crystal, space group, system, theory, result
TaW2Mo, Immm, at 16 GPa, EAM (force field), minimum optical phonon frequency ω_min at the Γ point (imaginary modes negative) 119.5 cm^-1
Al₂InP₂As, "I-4m2, no. 119", -4.5% biaxial strain in the (110) plane, HSE03, V/N 21.8 A^3/atom
AuTa₈, "I4/mmm, no. 139", -, r²SCAN+D3(BJ)-ATM+SOC, V/N 17.7 A^3/atom
La2GeSi, Pmc21, -, HSEsol+SOC, calculated energy band gap 0.00 eV
Zn₂BeTe₃, "P3m1, no. 156", at 2 GPa, LDA+U, V/N 24.4 A^3/atom
MoTa₅Si₂, "P-4m2, no. 115", -, PET-MAD-S 1.6 (machine-learned potential), V/N 16.2 A^3/atom
Be₃MgSe₄, "P-43m, no. 215", -, SOGGA, V/N 18.9 A^3/atom
MnW5Si2, P-4m2, -, r2SCAN, V/N 14.2 A^3/atom